MGGAC predicts that a (10-10)-oriented slab of BiMg5 (~8 Å slab cut parallel to the {11-20} planes of the hexagonal parent structure) has an electronic density of states near the Fermi level (within about 0.2 eV) of 0.358 states/eV per atom.
vdW-DF3-opt1 gives the AgW7 (0 1 0) surface (Cmmm) (thickness t = 8.9 Å) an electronic density of states near the Fermi level (within about 0.2 eV) of 0.737 states/eV per atom.
DFT-r2SCAN gives the AsFe5 (0 1 0) surface (Cmmm) (thickness t = 11.8 Å) an electronic density of states near the Fermi level (within about 0.2 eV) of 0.712 states/eV per atom, a degree of spin polarisation around E_F of -44.28 % and a max. atomic spin moment m_s of 3.091 μ_B.
DFT-r2SCAN predicts that AgAuHf (P4/mmm) has an electronic density of states near the Fermi level (within about 0.2 eV) of 0.467 states/eV per atom.